DFT results

When third transition state, F⁻(aq) cleavage of Ta-O in TaO(OH)2-OTaO(OH)2 (cluster model of Ta2O5) (6 further explicit waters, etchant at 1 mol/L, a path on which the metal first binds the new group; at this point: Ta-O breaks) is calculated with B3LYP-D4/C-PCM, the r(Ta–O_leaving) is 3.477 Å and the imaginary frequency magnitude is 42 cm⁻¹.

We ran B3LYP-D4/C-PCM on the third intermediate in the aqueous cleavage of the Ta-O bond of TaO(OH)2-OTaO(OH)2 (a cluster model of Ta2O5) by acetic acid (3 further explicit waters, etchant at 1 mol/L, a path on which the metal first binds the new group; at this point: with the bond whole and a new group other than water on the metal) and found that its r(Ta–O_leaving) is 2.588 Å.